With hybrid DFT (HSE06), we obtain for the point defect As_La in cubic La2O3 in Ia-3 (8a site, CN = 6 (O), d_avg = 2.45 Å) a minimum As–O interatomic distance in charge state +2 of 1.69 Å, a distance of the As atom from the lattice site, charge +2 of 0.69 Å, a minimum As–O interatomic distance in charge state 0 of 1.81 Å and a distance of the As atom from the lattice site, charge 0 of 0.60 Å.